Q: What does DFT-r2SCAN give for a neutral O vacancy in Ca3InO (Pm-3m) (35-atom cell)?
A: The density of states N(E) averaged over approximately EF ± 0.4 eV is 0.562 states/eV per atom.

Task: estimate the DFT-HSE06 result for Sn substituting for Al (6-fold site) in Sc3Cu2Al7 (C2/m) (1 in 21).
Answer: density of states N(E) averaged over approximately EF ± 0.4 eV 0.302 states/eV per atom

Task: estimate the DFT-PBEsol result for a neutral N interstitial in Y5Rh2Pd (Fmmm) (32-atom cell) (remark: doubtful: it relaxed to a cell whose proportions differ from the given one's by over 8%).
Answer: density of states N(E) averaged over approximately EF ± 0.4 eV 0.771 states/eV per atom

Q: What does DFT (LDA) give for WC-type ZrTe?
A: The density of states N(E) averaged over approximately EF ± 0.4 eV is 0.308 states/eV per atom.

Task: estimate the N12 result for Hf3TaMn2Au18 (No. 107).
Answer: density of states N(E) averaged over approximately EF ± 0.4 eV 0.988 states/eV per atom, spin polarization near EF -21.81 % and maximum local spin moment 3.968 μ_B

Task: estimate the SG4 result for Ag substituting for As in Cu3AsSe4 (I-42m) (1 in 4).
Answer: density of states N(E) averaged over approximately EF ± 0.4 eV 0.479 states/eV per atom

Task: estimate the r2SCAN+SOC result for Hg on the Ag site (Hg_Ag) in Ca2Mg3Ag (No. 194) (1 in 6).
Answer: density of states N(E) averaged over approximately EF ± 0.4 eV 0.575 states/eV per atom

Task: estimate the DFT-r2SCAN result for Pt on the Cu site (Pt_Cu) in Ni3Cu2Ga (No. 164) (1 in 12).
Answer: density of states N(E) averaged over approximately EF ± 0.4 eV 0.522 states/eV per atom

Q: What does DFT-PBEsol give for Sb substituting for Ge in Mo4GaGeC2 (P-6m2) (1 in 4)?
A: The density of states N(E) averaged over approximately EF ± 0.4 eV is 0.580 states/eV per atom.

Task: estimate the DFT-PBEsol result for a neutral native Cu interstitial (Cu_i) in PtAu2Cu4 (No. 139) (28-atom cell).
Answer: density of states N(E) averaged over approximately EF ± 0.4 eV 0.332 states/eV per atom

Task: estimate the HISS result for a neutral vacancy on the Mo sublattice (V_Mo) (next to 2 Mo and 6 Nb) in Nb5W2Mo5 (No. 12) (36-atom cell).
Answer: density of states N(E) averaged over approximately EF ± 0.4 eV 0.528 states/eV per atom

Task: estimate the optB88-vdW result for a neutral Ca interstitial in Ca2Ir3O8 (R-3m) (26-atom cell) (remark: doubtful: the average over energy may be far from the value at the Fermi level itself, and can even change the other way).
Answer: density of states N(E) averaged over approximately EF ± 0.4 eV 0.396 states/eV per atom